First-principles data

crystal	case	theory	lattice thermal conductivity (a) [W/(m K)]	lattice thermal conductivity (b) [W/(m K)]	lattice thermal conductivity (c) [W/(m K)]	expt.
tetragonal rutile tin dioxide	absolute temperature 300 K	r2SCAN meta-GGA	39	39	59	thermal conductivity 55 W/(m K) (rutile, in the basal plane), thermal conductivity 51.4 W/(m K) (tetragonal, single crystal, along c, 298 K, laser flash)